Calculated properties

At the r2SCAN+rVV10 level, monoclinic CuVO(SeO₃)₂ (P2₁/c, monoclinic) shows a 44 component of the elastic stiffness tensor in Voigt notation of 56.8 GPa, a 55 component of the elastic stiffness tensor in Voigt notation of 17.4 GPa, a 66 component of the elastic stiffness tensor in Voigt notation of 11.9 GPa, a 15 component of the elastic stiffness tensor in Voigt notation of -2.0 GPa, a 25 component of the elastic stiffness tensor in Voigt notation of 1.4 GPa and a 35 component of the elastic stiffness tensor in Voigt notation of -12.5 GPa.
At the DFT (r2SCAN) level, CaCo2Si (R-3m) shows a spontaneous magnetization of 0.50 T and an electron spin polarisation at εF of 29 %.
According to DFT (r2SCAN), tetragonal TiTa₂Ge₂ (P4/mbm, tetragonal) has a 4p orbital population per Ge atom (occupied states) of 3.0 and a centre of gravity of the occupied Ge 4p states with respect to the Fermi energy of -4.38 eV.
At the DFT (r2SCAN) level, rhombohedral DyCo₁₂B₆ (R3̄m, rhombohedral) shows a mean atoms-in-molecules (AIM) charge on Dy of 1.77 e, a mean atoms-in-molecules (AIM) charge on Co of 0.04 e and a mean atoms-in-molecules (AIM) charge on B of -0.38 e.
According to DFT (r2SCAN), rhombohedral SrIr₂Zn (R3̄m, rhombohedral) has an Ir magnetic moment of 0.09 μB.
At the DFT (r2SCAN) level, CaNi2Pd (R-3m) shows a Ca-3d N(EF) per eV per Ca atom of 0.14, a Ni-3d N(EF) per eV per Ni atom of 0.87 and a Pd-4d N(EF) per eV per Pd atom of 0.20.
According to DFT (r2SCAN), orthorhombic Nb₅Mo (Cmmm, orthorhombic) has an electric field gradient Vzz at Mo of 0.76 ×10²¹ V/m², a (Vxx − Vyy)/Vzz at the Mo site of 0.73, an absolute value of the nuclear quadrupole coupling constant of molybdenum of 0.402 MHz and a highest NQR transition frequency for Mo of 0.111 MHz.
According to DFT (r2SCAN), orthorhombic InVO₄ (Pnc2, orthorhombic) has a mean Bader basin volume V_Bader of In of 11.6 Å³, a mean Bader basin volume V_Bader of V of 6.6 Å³ and a mean Bader basin volume V_Bader of O of 12.5 Å³.
At the DFT (r2SCAN) level, tetragonal SrRhO₃ (I4/mcm, tetragonal) shows an ε″ (interband, 0.5 eV) of 22, an ε″ (interband, 0.75 eV) of 9.8, an ε″ (interband, 1 eV) of 10, an ε″ (interband, 1.25 eV) of 8.4, an ε″ (interband, 1.5 eV) of 14 and an ε″ (interband, 2 eV) of 12.
According to DFT (r2SCAN), the 119Sn Mössbauer spectrum of Cs2Sn2Ge2O7 (P-3m1) has a Sn Mössbauer isomer shift with respect to CaSnO₃ or SnO₂ of 2.59 mm/s, a Sn quadrupole splitting of 1.91 mm/s, an electric field gradient Vzz at Sn of -23.0 ×10²¹ V/m² and a (Vxx − Vyy)/Vzz at the Sn site of 0.00.
According to DFT (r2SCAN), tetragonal Y₄N₃ (I4/mmm, tetragonal) has an electron population outside the atomic regions per formula unit of 0.56.
At the DFT (r2SCAN) level, La6Ag2In (Immm) shows a ρλ along the worst axis of 33.1 ×10⁻¹⁶ Ω m².
According to DFT (r2SCAN), orthorhombic CaPd₂Ge (Pnma, orthorhombic) has a Ca-3d N(EF) per eV per Ca atom of 0.24, a Pd-4d N(EF) per eV per Pd atom of 0.22, a Ge-4s N(EF) per eV per Ge atom of 0.037 and a Ge-4p N(EF) per eV per Ge atom of 0.52.
At the DFT (r2SCAN) level, Au2In (Cmc21) shows an electric field gradient Vzz at In of -7.46 ×10²¹ V/m², a (Vxx − Vyy)/Vzz at the In site of 0.49, an absolute value of the nuclear quadrupole coupling constant of indium of 139 MHz and a highest NQR transition frequency for In of 22.8 MHz.
According to r2SCAN + spin-orbit coupling, monoclinic Na₂MoO₂F₄ (P2₁/c, monoclinic) has a spin splitting ΔEVB of 0.00 meV, an α (VB spin splitting) of 0.00 eV Å, a conduction band spin-splitting energy of 0.00 meV and a spin-splitting strength α in the conduction band of 0.00 eV Å.
According to r2SCAN+rVV10, monoclinic CuCrP₂S₆ (P2₁/c, monoclinic) has a mean Bader basin volume V_Bader of Cu of 14.8 Å³, a mean Bader basin volume V_Bader of Cr of 10.2 Å³, a mean Bader basin volume V_Bader of P of 11.1 Å³ and a mean Bader basin volume V_Bader of S of 25.0 Å³.
According to r2SCAN+U+rVV10, orthorhombic ZnCoCl₄ (C222₁, orthorhombic) has a formation energy per atom of -1.15 eV atom⁻¹.
According to DFT (r2SCAN), rhombohedral SiO₂ (R3̄, rhombohedral) has a me* in the ab plane of 0.61 m₀ and a me* along c of 0.62 m₀. In the lab, SiO2 (amorphous) shows an electron mass of 0.5 m_e (film, tunnelling effective mass, thermally grown thin oxide, Fowler-Nordheim tunnelling).
At the r2SCAN+rVV10 level, C12H8F2OS (P-1) shows a conduction-band effective mass at 24° from the a axis of 4.0 m₀, a me* (10° from [111]) of 4.9 m₀ and a me* (7° from [011̄]) of 14 m₀.
According to DFT (r2SCAN), orthorhombic LaPtGaSi (Cmcm, orthorhombic) has a closest Pt–Si contact distance of 2.45 Å, a minimum Ga–Ga interatomic distance of 2.54 Å and a closest La–Si contact distance of 3.23 Å.
According to DFT (r2SCAN), orthorhombic Ba₄Ti₂IrO₁₀ (Cmce, orthorhombic) has a mean atoms-in-molecules (AIM) charge on Ba of 1.60 e, a mean atoms-in-molecules (AIM) charge on Ti of 2.25 e, a mean atoms-in-molecules (AIM) charge on Ir of 1.61 e and a mean atoms-in-molecules (AIM) charge on O of -1.25 e.
At the DFT (r2SCAN) level, orthorhombic BaCu₄Ge₂ (Cmmm, orthorhombic) shows an absolute value of the nuclear quadrupole coupling constant of germanium of 26.6 MHz and a highest NQR transition frequency for Ge of 4.30 MHz.
According to DFT (r2SCAN), orthorhombic Ti₃NiIr₂In₂Al (Amm2, orthorhombic) has a B0 of 166 GPa.
At the DFT (r2SCAN) level, tetragonal SrPt₂Sb₂ (I4/mmm, tetragonal) shows an ε″ (interband, 0.5 eV) of 41, an ε″ (interband, 0.75 eV) of 16, an ε″ (interband, 1 eV) of 9.4, an ε″ (interband, 1.25 eV) of 8.4, an ε″ (interband, 1.5 eV) of 12 and an ε″ (interband, 2 eV) of 19.
At the r2SCAN+rVV10 level, tetragonal CsAgPb₂Cl₇ (I4̄m2, tetragonal) shows a cell volume per atom of 29.7 Å3/atom.
At the DFT (r2SCAN) level, orthorhombic Mg₂GaCrN₄ (Pmn2₁, orthorhombic) shows a 11 component of the elastic stiffness tensor in Voigt notation of 280 GPa, a 12 component of the elastic stiffness tensor in Voigt notation of 108 GPa, a 13 component of the elastic stiffness tensor in Voigt notation of 98.6 GPa, a 22 component of the elastic stiffness tensor in Voigt notation of 262 GPa, a 23 component of the elastic stiffness tensor in Voigt notation of 108 GPa and a 33 component of the elastic stiffness tensor in Voigt notation of 237 GPa.
At the r2SCAN+rVV10 level, AgSbP2S6 (P-1) shows a 3p orbital population per S atom (occupied states) of 4.5 and a S 3p-band center vs. VBM (occupied states) of -2.99 eV.
According to DFT (r2SCAN), monoclinic Y₂AuSn (P2₁/m, monoclinic) has a 46 component of the elastic stiffness tensor in Voigt notation of -3.3 GPa.
At the DFT (r2SCAN) level, MgIr2Zn3Ge2 (P3m1) shows a mean atoms-in-molecules (AIM) charge on Mg of 1.62 e, a mean atoms-in-molecules (AIM) charge on Ir of -1.58 e, a mean atoms-in-molecules (AIM) charge on Zn of 0.36 e and a mean atoms-in-molecules (AIM) charge on Ge of 0.24 e.
According to hybrid DFT (HSE06), Bi3RuO7 (C2221) has a calculated minimum direct band gap of 1.11 eV.
At the r2SCAN+rVV10 level, monoclinic Sr₂AgBr₅ (C2/c, monoclinic) shows a formation energy per atom of -1.93 eV atom⁻¹.
According to DFT (r2SCAN), monoclinic MgPd₂F₈ (C2/m, monoclinic) has a me* along c of 0.77 m₀.